DFT results

Crystal & Symmetry & Theory & Result \\
\hline
pyrochroite manganous hydroxide & - & r2SCAN+U+rVV10 & quadrupole coupling size (O) 7.35 MHz; highest NQR line (O) 2.21 MHz; field gradient Vzz (H) 4.31 ×10²¹ V/m²; field gradient's asymmetry (H) 0.00; quadrupole coupling size (H) 0.298 MHz; highest NQR line (H) 0.223 MHz \\
ScZrAg$_{2}$ & P4mm, No. 99 & DFT-r2SCAN & quadrupole coupling size (Zr) 19.8 MHz; highest NQR line (Zr) 5.94 MHz \\
Ta2Mn3Ir & R-3m & DFT-r2SCAN & quadrupole coupling size (Mn) 25.9 MHz; highest NQR line (Mn) 7.55 MHz \\
HgIn$_{4}$I$_{2}$Cl$_{2}$ & C2/m, No. 12 & r2SCAN+rVV10 & quadrupole coupling size (Cl) 6.72 MHz; highest NQR line (Cl) 3.38 MHz \\